[GeCl(OH)(H<sub>2</sub>O)<sub>2</sub>] dissolved in water, seesaw, singlet
functional: B3LYP-D4/C-PCM with no outer waters
bond distance between Ge and Cl: 2.332 Å
Ge–O(hydroxide) bond distance: 1.861 Å
shortest Ge–O<sub>w</sub> bond distance: 2.485 Å
longest Ge–O(aqua) distance: 2.494 Å